Calculated properties

* ZrWB₄ (space group #187): vdW-DF-C09 electronic DOS in a window of about ±0.4 eV centered on the Fermi energy 0.190 states/eV per atom
* PbSrHf2O6 (space group Fm-3m): SevenNet-l3i5+D3(BJ) (machine-learned potential) volume per atom 14.1 A^3/atom
* TiCrN₂ (space group #156): RPBE (remark: doubtful: it includes the strain energy of another functional's geometry) energy relative to the P3̄m1 ordering -14.53 meV per atom
* fluorite HfO₂: GGA-PBE E − E(P21/c) 82.24 meV per atom
* MnSiN₂ (space group #33), [100]–[001] shear strain: +1.5%: GGA-PBE total magnetic moment per atom 0.00 μB/atom
* Ga₄AsSb₃ (space group #38): GGA-PBE calculated energy band gap 0.00 eV; vs experiment: GaAs0.25Sb0.75 (alloy, F-43m): band gap = 0.68 eV (polycrystal, 300 K, optical)
* Ca3SeTe2 (space group P-6m2): GGA-PBEsol lowest optical-branch frequency at the BZ center (negative for an imaginary mode) 59.79 cm-1
* Pb₂HfTiO₆ (space group #225), +2.25% (001) biaxial strain, out-of-plane dimension fixed: PBEsol0 (remark: doubtful: the step to a band edge, which was taken from another method's bands, may not hold here) calculated energy band gap 4.51 eV
* Pb₂Bi₂Te₅ (space group #8): GGA-PBEsol calculated minimum direct band gap 0.211 eV
* CdSnS₂ (space group #160), uniaxial strain ∥ [11̄00]: +1.5%: r²SCAN+rVV10 electron effective mass 0.42 m0
* Hg₂O (space group #224): r²SCAN (remark: doubtful) electronic DOS in a window of about ±0.2 eV centered on the Fermi energy 0.248 states/eV per atom
* Ga₅AlSb₆ (space group #156): optB88-vdW enthalpy of formation -0.17 eV per atom
* In4PSb3 (space group P3m1): PET-OMat-S (machine-learned potential) volume per atom 34.0 A^3/atom
* AlAsO4 (space group I-4): vdW-DF-C09 enthalpy of formation -1.86 eV per atom; vs experiment: AlAsO4 (P3121): formation enthalpy = -1431.1 kJ/mol (298.15 K)
* Au₂Se₃ (space group #43): vdW-DF-C09 (remark: doubtful: it relaxed to a cell whose proportions differ from the given one's by over 8%) enthalpy of formation 0.14 eV per atom
* Hf₃TiN₄ (space group #12): GGA-PBE unit-cell edge length a 10.50 Å, cell parameter along the b axis 3.176 Å, unit-cell edge length c 5.506 Å, volumetric mass density 11.75 g/cm³, mean nearest-neighbour distance 2.223 Å, β angle of the conventional unit cell 99.98 degrees